First-principles data

When the (10-10) face of PtAgBi2 in P-3m1 (film thickness 11.5 Å) is calculated with WC, the near-Fermi-level density of states (DOS, window half-width ≈ 0.2 eV) is 0.426 states/eV per atom.

We ran HSE12s on SrZn2Ge2 in P4/nmm and found that its near-Fermi-level density of states (DOS, window half-width ≈ 0.2 eV) is 0.185 states/eV per atom.

We ran DFT-r2SCAN on the (10-10) face of Hf3C2N in P-3m1 (film thickness 8.4 Å) and found that its near-Fermi-level density of states (DOS, window half-width ≈ 0.2 eV) is 0.526 states/eV per atom.

We ran DFT-HSE06 on VMo in Pm-3m and found that its near-Fermi-level density of states (DOS, window half-width ≈ 0.2 eV) is 0.579 states/eV per atom and its Fermi velocity averaged over the Fermi surface is 7.735 10⁵ m/s.

When the (010) surface of Cu2GeS3 in Imm2 (22.1 Å film) is calculated with DFT-PBEsol, the near-Fermi-level density of states (DOS, window half-width ≈ 0.2 eV) is 0.083 states/eV per atom.

When the (110) face of Mg3AgCu2 in P4/mmm (film thickness 6.6 Å) is calculated with DFT-HSE06 (remark: doubtful), the near-Fermi-level density of states (DOS, window half-width ≈ 0.2 eV) is 0.417 states/eV per atom.

We ran DFT-PBEsol on the (11-20) surface of Ti2In2N in R-3m (7.8 Å film) and found that its near-Fermi-level density of states (DOS, window half-width ≈ 0.2 eV) is 0.732 states/eV per atom.

We ran DFT-HSE06 on the (100) surface of RuIrO4 in I41md (9.5 Å film) and found that its near-Fermi-level density of states (DOS, window half-width ≈ 0.2 eV) is 0.285 states/eV per atom.